{"formula": "gas-phase reaction Al(CH3CH(CH3)O)(CH3)2 + Si(OCH3)(OSiH3)3 → Al(CH3O)(CH3)2 + Si(OSiH3)3(OCH(CH3)2)", "case": "second reactant: a molecular model of a methoxy group; surface modeled: silica", "xc": "ωB97M-V//ωB97X-D3(BJ)", "remark": "not checked against measurements; the pair has a much lower bound form, so the molecule may stay on the site instead", "ΔH_rxn at 298 K [kJ/mol]": -2.9, "ΔG_rxn (100 °C, 1 bar) [kJ/mol]": 5.1, "ΔG_rxn (200 °C, 1 bar) [kJ/mol]": 6.8, "ΔG_rxn (300 °C, 1 bar) [kJ/mol]": 8.6, "ΔG_rxn (400 °C, 1 bar) [kJ/mol]": 10.2}
{"formula": "the reaction Rh(MeCp)(chd)* + H* → Rh(chd)* + MeCpH* on Rh(111)", "case": "MeCpH: 1-methylcyclopentadiene, chd: 1,3-cyclohexadiene", "xc": "optB88-vdW//rev-vdW-DF2", "remark": "the same calculation in rev-vdW-DF2 missed its lab check; the saddle is only one stage's, and another may be higher; DFT didn't follow the whole path; the saddle is mainly another motion than the bond's breaking", "energy barrier measured from the isolated adsorbed reactants [eV]": 0.83}
{"formula": "gaseous InHBr", "case": "name: bromohydridoindium", "xc": "ωB97X-D3(BJ)", "d(In–H) [angstrom]": 1.758, "d(In–Br) [angstrom]": 2.482, "Br–In–H angle [°]": 116}
{"formula": "gas-phase oxidative addition Rh(C2H4)2(acac) + SiH4 → RhH(C2H4)2(SiH3)(acac)", "case": "acac: acetylacetonate", "xc": "r²SCAN-D4//ωB97X-D3(BJ)", "remark": "the same calculation in ωB97M-V missed its lab check on transition metals' reaction enthalpies", "ΔH_rxn at 298 K [kJ/mol]": -14.9}